First-principles data

LDA on r2SCAN+rVV10 geometries run on a free-standing (001) film of 2 cation layers cut from α-PbO2-type (Pbcn) TiO2, indexed on a 4.5 × 5.5 × 4.9 Å cell, bare (remark: not checked against measurements; these methods wrongly put other TiO2 phases below rutile) finished: energy of the parent bulk crystal relative to bulk rutile (P42/mnm) = -28.2 meV per cation